Simulation summary

Co3TeO6 in No. 146 was studied in r²SCAN+U, where its formation energy equals -1.3 eV per atom. La3Pt4Cu2 in No. 12 was studied in DFT-r2SCAN, where its elastic constant (C11) equals 122 GPa, its elastic constant (C12) equals 105 GPa, its elastic constant (C13) equals 78.3 GPa, its elastic constant (C22) equals 161 GPa, its elastic constant (C23) equals 99.9 GPa and its elastic constant (C33) equals 126 GPa. Within r²SCAN+rVV10, Sm2(C4O4)3·4H2O in No. 14 is found to have a volume of 10 Å³ per atom. Within r²SCAN+rVV10, AuSb4Te7 in No. 164 is found to have a formation energy of -0.1 eV per atom. GaCrV3Se8 in R3m was studied in r²SCAN shifted to the HSE06 gap, where its computed onset above band gap equals 0.03 eV, its onset of direct absorption at 10 per μm equals 0.98 eV, its direct absorption at 589 nm equals 45 per μm and its efficiency of an ideal solar cell 0.5 μm thick by direct absorption equals 17.5 %. Within DFT-r2SCAN, Sr2Nb2O7 in No. 12 is found to have a bulk modulus of 80 GPa. LiCaGdSe3 in No. 12 was studied in r²SCAN shifted to the HSE06 gap, where its computed onset above band gap equals 0.52 eV, its onset of direct absorption at 10 per μm equals 3.08 eV, its direct absorption at 589 nm equals 0.00 per μm and its efficiency of an ideal solar cell 0.5 μm thick by direct absorption equals 9.7 %. Within DFT-r2SCAN, Hf3Zr3AlBi2 in No. 189 is found to have a quadrupole coupling size (Zr) of 37.3 MHz, a highest NQR line (Zr) of 10.7 MHz, a field gradient Vzz (Al) of -2.34 ×10²¹ V/m², a field gradient's asymmetry (Al) of 0.00, a quadrupole coupling size (Al) of 8.29 MHz and a highest NQR line (Al) of 2.49 MHz. Within r²SCAN shifted to the HSE06 gap, Na3AgF7 in No. 8 is found to have a refractive index at long wavelengths of 1.99, an electronic permittivity of 3.97, a refractive index at 589 nm of 2.08, a birefringence at long wavelengths of 0.463, a birefringence at 589 nm of 0.381 and an onset of direct absorption at 1 per μm of 1.22 eV. Sc2PTe2 in No. 166 was studied in r²SCAN+rVV10, where its states at the Fermi level per eV per atom of its element (Sc 3d) equals 0.32, its states at the Fermi level per eV per atom of its element (P 3p) equals 0.12, its states at the Fermi level per eV per atom of its element (Te 5s) equals 0.008 and its states at the Fermi level per eV per atom of its element (Te 5p) equals 0.76. Within r²SCAN+rVV10, CaMg5(CO3)(PO4)3(OH) in P-1 is found to have a bulk over shear modulus of 1.59, a longitudinal sound speed of 7.57 km/s, a transverse sound speed of 4.43 km/s, a mean sound speed of 4.91 km/s, a Debye temperature of 667 K and a minimum lattice thermal conductivity of 1.9 W/(m K). Pd12In3Sb in P4/mmm was studied in DFT-r2SCAN, where its reflectance (450 nm) equals 63 %, its reflectance (550 nm) equals 64 %, its reflectance (633 nm) equals 64 % and its reflectance (650 nm) equals 64 %.